r²SCAN gives Zr2Nb2Pd (101) (space group No. 139) (13.1 Å film) a mean distance to the nearest neighbour of 2.792 Å, a distance between the film's outermost nuclei of 12.14 Å and a shortest distance between two atoms of 2.688 Å.

r²SCAN predicts that the (010) surface of Pd2Cu3Ga8 (space group Cmmm) (18.4 Å film) has a mean distance to the nearest neighbour of 2.505 Å, a distance between the film's outermost nuclei of 18.14 Å and a shortest distance between two atoms of 2.425 Å.

GGA-PBEsol predicts that Co2Ni3 (110) (space group No. 139) (5.2 Å film) has a mean distance to the nearest neighbour of 2.408 Å, a distance between the film's outermost nuclei of 3.377 Å and a shortest distance between two atoms of 2.398 Å.

r²SCAN predicts that Ta8Sn (100) (space group No. 139) (9.8 Å film) has a mean distance to the nearest neighbour of 2.778 Å, a distance between the film's outermost nuclei of 7.896 Å and a shortest distance between two atoms of 2.673 Å.

r²SCAN predicts that ZrTa2C3 (001) (space group No. 139) (13.5 Å film) has a mean distance to the nearest neighbour of 2.198 Å, a distance between the film's outermost nuclei of 11.46 Å and a shortest distance between two atoms of 2.096 Å.

r²SCAN predicts that Ba4TeI4 (110) (space group No. 12) (9.2 Å film) has a mean distance to the nearest neighbour of 3.422 Å, a distance between the film's outermost nuclei of 8.348 Å and a shortest distance between two atoms of 3.370 Å.

r²SCAN gives Ca2LaIr (010) (space group No. 62) (14.4 Å film) a mean distance to the nearest neighbour of 2.862 Å, a distance between the film's outermost nuclei of 13.04 Å and a shortest distance between two atoms of 2.658 Å.

HSE predicts that the (010) surface of CaZnAs (space group C2/m) (6.3 Å film) has a mean distance to the nearest neighbour of 2.623 Å, a distance between the film's outermost nuclei of 4.459 Å and a shortest distance between two atoms of 2.434 Å.